When the (111) surface of Au2SiS3 (C222) is calculated with r2SCAN+rVV10, the surface energy per unit area is 0.44 J m⁻².

When the LaPr2AlN4 (110) surface (Ima2, orthorhombic) is calculated with r2SCAN+rVV10, the surface energy per unit area is 1.25 J m⁻².